Calculations on the band of the antisymmetric deformation of CH3 bonded to N (mixed with the umbrella of CH3 bonded to N; the higher in wavenumber of 2 such; 2 modes per cell) at the reacting site before the step NMe2* → MeN=CH2* + H* (earlier: NMe2 is adsorbed alone) on bare Ru(0001) surface (1.0 nm² cell) with r²SCAN+rVV10 (remark: such values missed their lab check in r2SCAN+rVV10) yield a harmonic wavenumber of the band's lowest mode of 1472 cm-1 and a harmonic wavenumber of the band's highest mode of 1491 cm-1.

With r²SCAN+rVV10, we obtain for the band of the O-C stretch of CH3 bonded to O (mixed with the Si-O stretch of O bonded to Hf and Si; 2 modes per cell) at the reacting site after the step O-H* + O-Hf(OMe)3* → (O)2Hf(OMe)2* + MeOH (earlier: Hf(OMe)4 monomer binds at O-H and loses OMe as MeOH) on a-SiO₂ terminated by OH at an areal density of 4.1 nm⁻² (1.5 nm² cell) (remark: such values missed their lab check in r2SCAN+rVV10; one small patch, and a learned potential made the glass; the product may have lower forms) a harmonic wavenumber of the band's lowest mode of 1095 cm-1, a harmonic wavenumber of the band's highest mode of 1129 cm-1, a harmonic wavenumber (as seen by a field normal to the surface) of 1118 cm-1 and a harmonic wavenumber (as seen by a field parallel to the surface) of 1099 cm-1.